We ran r2SCAN with semicore states on a Ga atom (bonded to 4 O at 1.83 to 1.86 Å) (the lower in coupling of 2 such) in a-InGaZnO<sub>4</sub> model prepared by cooling at 3 K/ps (defect-free, quenched sample 7) (remark: such values missed their lab check; a learned potential made the glass) and found that its quadrupole coupling C_Q of ⁷¹Ga is -16.3 MHz.

We ran PBEsol on r2SCAN geometries on Cu interstitial in a-Ti<sub>42</sub>Si<sub>8</sub>N<sub>50</sub> (relaxed from the largest voids, mean over sites) (remark: not checked against measurements; a learned potential made the glass) and found that its solution energy (against bulk Cu) is 0.47 eV.

When dissociative electron attachment to gas-phase BH<sub>3</sub> yielding H⁻ and BH<sub>2</sub> is calculated with r2SCAN-D4//ωB97X-D3(BJ) (remark: not checked against measurements), the thermochemical threshold energy at 0 K is 3.60 eV.

When the point defect Ca<sub>C</sub> in diamond (C) (with the pure elements as reservoirs) is calculated with DFT-HSE06 (remark: not checked against measurements), the formation energy with Fermi level in mid gap is 16.43 eV, the most stable charge with Fermi level in mid gap is -1 e, the formation energy with Fermi level at valence band top (charge +2) is 14.25 eV, the formation energy with Fermi level at valence band top (charge +1) is 15.10 eV, the formation energy with Fermi level at valence band top (charge 0) is 16.70 eV and the formation energy with Fermi level at valence band top (charge -1) is 19.08 eV.

We ran RPA@PBEsol//r2SCAN+rVV10 on SiH3(NMe2) adsorbed on bare TiN(100) (coverage 0.86 per nm², intact) (remark: not checked against measurements) and found that its adsorption energy (negative if bound) is -1.47 eV.

We ran B2GP-PLYP-D3(BJ)//ωB97X-D3(BJ) on the gas-phase dissociation InMe(NMe2) → In(NMe2) + CH3 (remark: not checked against measurements) and found that its bond dissociation energy at 0 K is 0.67 eV.

We ran r2SCAN+rVV10 on a single Mo atom adsorbed on the Ru(0001) surface at 1/4 ML Cl coverage (remark: not checked against measurements; the search for paths was incomplete; it has partly or wholly broken a bond of the surface; probably depends on the cell's size; the slab's magnetism may be an artefact; the added element's arrangement is assumed) and found that its hopping diffusion barrier in the easiest direction is 1.154 eV.

When polar orthorhombic (Pca21) ZrO<sub>2</sub> with Be on 3.12% of the cation sites and compensating vacancies on 1.56% of the O sites (stress-free, one quasi-random Zr31BeO63 cell) is calculated with DFT-HSE06, the mean static permittivity (at fixed strain) is 27.2, the static permittivity along the long axis a (at fixed strain) is 21.8, the static permittivity along b (at fixed strain) is 27.5 and the static permittivity along the polar axis c (at fixed strain) is 32.3.

We ran LAK on r2SCAN geometries on a Ga atom (bonded to 4 O; 3.87 Å from the defect) at an O vacancy (charge 0; the missing O was bonded to 1 In, 1 Ga and 1 Zn; nearest metals Ga at 1.5 Å, Zn at 1.6 Å, In at 2.2 Å, Zn at 3.3 Å and Zn at 3.4 Å) in amorphous indium gallium zinc oxide with an atomic ratio of In:Ga:Zn = 2:1:2 (remark: such values missed their lab check; a learned potential made the glass) and found that its quadrupole coupling C_Q of ⁷¹Ga is -19.2 MHz.

We ran rev-vdW-DF2 on the reaction AlH2(N(CH3)3)* → AlH(N(CH3)3)* + H* on Al-terminated γ-TiAl(110) and found that its Al-H distance in the transition state (breaking bond) is 2.36 Å, its magnitude of the transition state's imaginary frequency (rigid slab) is 27 cm-1, its net Bader charge on the adsorbate in the transition state is -1.21 e and its zero-point correction to the forward barrier is -0.03 eV.

When Y:ZrO<sub>2</sub> in the antipolar Pbca phase, 6.25 cation% Y, with compensating V_O on 1.56% of O sites (clamped to the polar phase's (001) plane at -1% biaxial strain, in its own lowest orientation, one quasi-random Zr30Y2O63 cell) is calculated with r2SCAN+rVV10, the effective coordination number of Y is 6.4, the mean bond length of Y is 2.252 Å, the effective coordination number of Zr is 6.7, the mean bond length of Zr is 2.142 Å, the effective coordination number of O is 3.4 and the mean bond length of O is 2.144 Å.

When the 13 non-hydroxyl O atoms (those within 4 Å of the defect) at interstitial H (charge -1; as a hydroxyl; nearest metals Ga at 2.5 Å, Ga at 2.5 Å, Zn at 2.6 Å, Zn at 2.7 Å and Ga at 3.1 Å) in amorphous gallium-zinc oxide (2:1 Ga:Zn) is calculated with DFT-r2SCAN (remark: not checked against measurements; a learned potential made the glass; metals trap two of the electrons, and in HSE06 such forms are almost never as stable as charge +1; includes a lasting rearrangement of the glass; without the cell's charged background, about 0.2 eV higher per unit of positive charge), the mean initial-state O 1s binding-energy shift (relative to the same atoms without the defect) is -0.11 eV.